SrZnOSe in P63mc
functional: r2SCAN
largest component of the Pockels tensor: 2.93 pm/V
largest EO figure of merit n³r: 24.6 pm/V
maximum electro-optic figure of merit n³r/ε (ε along the field): 2.63 pm/V

BeCdGe2As4 in I-4, #82
functional: r2SCAN
largest component of the Pockels tensor: 3.52 pm/V
largest EO figure of merit n³r: 166 pm/V
maximum electro-optic figure of merit n³r/ε (ε along the field): 11.2 pm/V

Cu3NbSeS3 in R3m, #160
functional: r2SCAN
largest component of the Pockels tensor: 0.98 pm/V
largest EO figure of merit n³r: 15.6 pm/V
maximum electro-optic figure of merit n³r/ε (ε along the field): 2.35 pm/V

Ag2CdSiS4 in Pmn2_1, #31
functional: r2SCAN
largest component of the Pockels tensor: 3.25 pm/V
largest EO figure of merit n³r: 47.6 pm/V
maximum electro-optic figure of merit n³r/ε (ε along the field): 5.31 pm/V

Cu3NbSe2S2 in Cmm2
functional: r2SCAN
largest component of the Pockels tensor: 0.98 pm/V
largest EO figure of merit n³r: 16.3 pm/V
maximum electro-optic figure of merit n³r/ε (ε along the field): 2.39 pm/V

AgMgInF6 in P4_2nm, #102
functional: r2SCAN
largest component of the Pockels tensor: 0.26 pm/V
largest EO figure of merit n³r: 0.96 pm/V
maximum electro-optic figure of merit n³r/ε (ε along the field): 0.17 pm/V

Al5C3N in P6_3/mmc, #194
functional: r2SCAN
largest component of the Pockels tensor: 0.00 pm/V
largest EO figure of merit n³r: 0.00 pm/V
maximum electro-optic figure of merit n³r/ε (ε along the field): 0.00 pm/V

Pb3Zn3(TeO6)(PO4)2 in P321, #150
functional: r2SCAN
largest component of the Pockels tensor: 8.66 pm/V
largest EO figure of merit n³r: 62.5 pm/V
maximum electro-optic figure of merit n³r/ε (ε along the field): 2.84 pm/V